DFT results

DFT (r2SCAN) predicts that a (110)-oriented cubic Ta₇MnFe₈Sb₇Te surface (F-43m, cubic) has a surface energy per unit area of 1.90 J m⁻².